{"formula": "tetragonal SnAu2Sc", "sg": "I4/mmm", "xc": "PET-OMAD-S (machine-learned potential)", "remark": "doubtful", "bulk modulus B0 [GPa]": 105}